Calculated properties

r2SCAN shifted to the HSE06 gap predicts that KPO2NH [R-3] has a refractive index at long wavelengths of 1.59, an electronic permittivity of 2.54, a refractive index at 589 nm of 1.61, a birefringence at long wavelengths of 0.029, a birefringence at 589 nm of 0.030 and a Abbe number of 73. r2SCAN+rVV10 shifted to the HSE06 gap gives Cs₂ZrAg₂Po₄ [C222] a refractive index at long wavelengths of 2.66, an electronic permittivity of 7.06, a refractive index at 589 nm of 3.15, a birefringence at long wavelengths of 0.021, a birefringence at 589 nm of 0.135 and an onset of direct absorption at 1 per μm of 2.19 eV. r2SCAN+rVV10 shifted to the HSE06 gap predicts that HgGaAlSe4 [I-4] has a refractive index at long wavelengths of 2.61, an electronic permittivity of 6.84, a refractive index at 589 nm of 2.88, a birefringence at long wavelengths of 0.060, a birefringence at 589 nm of 0.090 and an onset of direct absorption at 1 per μm of 2.34 eV. r2SCAN shifted to the HSE06 gap gives Na₄P₂S₆ [C2/m] a refractive index at long wavelengths of 2.02, an electronic permittivity of 4.08, a refractive index at 589 nm of 2.09, a birefringence at long wavelengths of 0.143, a birefringence at 589 nm of 0.155 and a Abbe number of 21. r2SCAN shifted to the HSE06 gap gives zinc-blende GaAs [F-43m] a refractive index at long wavelengths of 3.26, an electronic permittivity of 10.7, a refractive index at 589 nm of 3.75, an onset of direct absorption at 1 per μm of 1.40 eV, a theoretical onset above band gap of 0.04 eV and an onset of direct absorption at 10 per μm of 2.62 eV. Experimentally, it has a refractive index of 3.3 (298 K) and an electronic permittivity of 10.89 (cubic). r2SCAN+rVV10 shifted to the HSE06 gap predicts that gratonite (Pb₉As₄S₁₅) has a refractive index at long wavelengths of 3.04, an electronic permittivity of 9.22, a refractive index at 589 nm of 3.51, a birefringence at long wavelengths of 0.039, a birefringence at 589 nm of 0.032 and an onset of direct absorption at 1 per μm of 2.34 eV. r2SCAN+rVV10 shifted to the HSE06 gap predicts that KGeH [P2₁/m] has a refractive index at long wavelengths of 2.72, an electronic permittivity of 7.40, a refractive index at 589 nm of 3.34, a birefringence at long wavelengths of 1.019, a birefringence at 589 nm of 2.308 and an onset of direct absorption at 1 per μm of 1.10 eV. r2SCAN+rVV10 shifted to the HSE06 gap gives C₁₄H₈F₆N₂ [P2₁/c] a refractive index at long wavelengths of 1.80, an electronic permittivity of 3.23, a refractive index at 589 nm of 1.90, a birefringence at long wavelengths of 0.240, a birefringence at 589 nm of 0.328 and a Abbe number of 8.3.